Simulation summary

1. HfI3 (space group P63/mcm), r2SCAN structure: r2SCAN+SOC (remark: without dispersion, so weakly bound layers or chains may lie too far apart) v_F (Fermi-surface average) 6.46 ×10⁵ m/s
2. SrAu3Ge (space group P4/nmm), r2SCAN structure: DFT (r2SCAN) v_F (Fermi-surface average) 7.95 ×10⁵ m/s
3. cubic HfRh3 (space group Pm-3m), r²SCAN geometry: DFT (PBEsol) v_F (Fermi-surface average) 5.27 ×10⁵ m/s
4. B2 YRh (space group Pm-3m), r²SCAN geometry: hybrid DFT (HSE06) v_F (Fermi-surface average) 8.21 ×10⁵ m/s
5. tetragonal NiPdGe (space group P4/nmm), r²SCAN geometry: hybrid DFT (HSE06) v_F (Fermi-surface average) 8.44 ×10⁵ m/s
6. cubic Pd3Ga7 (space group Im-3m), r²SCAN geometry: hybrid DFT (HSE06) v_F (Fermi-surface average) 11.0 ×10⁵ m/s
7. ZrBr (space group R-3m), r2SCAN structure: hybrid DFT (HSE06) (remark: without dispersion, so weakly bound layers or chains may lie too far apart; its Fermi surface is small, so slight doping could change this greatly; it has a gap, or nearly one, in some functional, so may be no metal) v_F (Fermi-surface average) 1.75 ×10⁵ m/s
8. tetragonal BaMgGe (space group P4/nmm), r²SCAN geometry: DFT (r2SCAN) (remark: its Fermi surface is small, so slight doping could change this greatly) v_F (Fermi-surface average) 4.68 ×10⁵ m/s
9. hexagonal SrHgPb (space group P63mc), r²SCAN geometry: DFT (PBEsol) v_F (Fermi-surface average) 5.60 ×10⁵ m/s
10. L12 PtCu3, r²SCAN geometry: hybrid DFT (HSE06) v_F (Fermi-surface average) 11.0 ×10⁵ m/s
11. rock-salt ScSe (space group Fm-3m), r²SCAN geometry: DFT (PBEsol) (remark: the lattice has imaginary phonons at 295 K in one or more functionals) v_F (Fermi-surface average) 6.82 ×10⁵ m/s
12. InTe (space group Fm-3m), r2SCAN structure: hybrid DFT (HSE06) (remark: without dispersion, so weakly bound layers or chains may lie too far apart) v_F (Fermi-surface average) 11.6 ×10⁵ m/s
13. Ag2ScAl (space group Fm-3m), r2SCAN structure: hybrid DFT (HSE06) v_F (Fermi-surface average) 7.73 ×10⁵ m/s
14. La3Sn5 (space group Cmcm), r2SCAN structure, axes b < a < c: hybrid DFT (HSE06) v_F (Fermi-surface average) 4.03 ×10⁵ m/s
15. Zr5ZnSn3 (space group P63/mcm), r2SCAN structure: r2SCAN+SOC v_F (Fermi-surface average) 3.32 ×10⁵ m/s
16. LaRh3Si2 (space group P6/mmm), r2SCAN structure: r2SCAN+SOC v_F (Fermi-surface average) 8.17 ×10⁵ m/s
17. rhombohedral YNi12B6 (space group R-3m), r²SCAN geometry: r2SCAN+SOC v_F (Fermi-surface average) 3.09 ×10⁵ m/s
18. Zr5Ni4Al (space group P4/m), r2SCAN structure: LAK v_F (Fermi-surface average) 2.99 ×10⁵ m/s
19. IrSn2 (space group Fm-3m), r2SCAN structure: LAK v_F (Fermi-surface average) 9.03 ×10⁵ m/s
20. tetragonal BaPtGe3 (space group I4mm), r²SCAN geometry: DFT (r2SCAN) v_F (Fermi-surface average) 8.08 ×10⁵ m/s
21. cubic Li2AuSn (space group F-43m), r²SCAN geometry: r2SCAN+SOC v_F (Fermi-surface average) 10.8 ×10⁵ m/s
22. α-MoB, r²SCAN geometry: DFT (r2SCAN) v_F (Fermi-surface average) 6.56 ×10⁵ m/s
23. monoclinic Pd13Ga5 (space group C2/m), structure optimized with r2SCAN, axes chosen so that a > c > b: DFT (PBEsol) v_F (Fermi-surface average) 5.50 ×10⁵ m/s
24. tetragonal Nb4CuSi (space group P4/mcc), r²SCAN geometry: DFT (r2SCAN) v_F (Fermi-surface average) 2.91 ×10⁵ m/s